Relaxed structures from a DFT study of the gas-phase oxygen transfer Pt(CH3)2(CO)2 + N2O → PtO(CH3)2(CO)2 + N2

They can include metastable forms and fragments. Learned potentials proposed many of the starting structures.

A free molecule (4 C, 6 H, 3 O and 1 Pt atoms, singlet), relaxed in ωB97X-D3(BJ):
14
pbc="F F F"
Pt 0.092 -0.656 0.1
C 0.509 0.565 1.692
H 0.591 1.622 1.399
H -0.323 0.41 2.391
H 1.45 0.238 2.159
C -0.828 0.928 -0.897
H -1.839 0.953 -0.472
H -0.867 0.737 -1.977
H -0.314 1.877 -0.701
C 1.699 -0.07 -0.8
O 2.683 0.269 -1.259
C -0.621 -2.228 -1.184
O -1.146 -3.119 -1.629
O -1.084 -1.525 1.178
